First-principles data

Q: What does HSE06 on r2SCAN geometries give for interstitial lanthanum atom at the Frank partial dislocation bounding an extrinsic stacking fault in Si (space group Fd-3m, no. 227) (Burgers vector 1/3⟨111⟩, line along ⟨110⟩, fault plane (111), core structure: 5/7 ring, with every atom fourfold, one defect per 15.4 Å of line) (remark: the same calculation in r2SCAN missed its lab check)?
A: The binding energy to the dislocation (positive = attractive) at a Fermi level 0.19 eV above the VBM is 3.64 eV and the binding energy to the dislocation (positive = attractive) at a Fermi level 0.8 eV above the VBM is 3.59 eV.